Q: What does DFT (r2SCAN) give for the iron aluminum germanide Fe3Al3Ge2 in P-1, #2?
A: The bulk modulus is 109 GPa.

Q: What does DFT (r2SCAN) give for the Cu-Zn-Al compound Cu4ZnAl in C2/m, #12?
A: The bulk modulus is 145 GPa.

Q: What does DFT (r2SCAN) give for Ba3Bi2O8 in R-3m?
A: The bulk modulus is 67 GPa.

Task: estimate the r2SCAN+U result for Co3O2F4 in P21/c, #14.
Answer: bulk modulus 140 GPa